Simulation summary

Formula  System  Functional  Remark  Result
amorphous 1:4:1 indium-gallium-zinc oxide  In atom (bonded to 4 O at 2.00 to 2.09 Å), defect-free, quenched sample 6  HSE06 on r2SCAN geometries  such values missed their lab check, which had only other elements; a learned potential made the glass  ¹¹⁵In quadrupolar coupling constant C_Q 198 MHz
rearranged F-bearing amorphous Al₂O₃ surface at an adsorbed HF coverage of 7.2 nm⁻²  removal of one surface atom as H2O(g), 1.11 nm² cell  r2SCAN+rVV10  not checked against measurements; a rebuilt layer, which a real surface needn't reach; an upper bound; one patch of a glass that a learned potential made  minimum removal energy over the sites sampled, any ligands coming from the surface 1.47 eV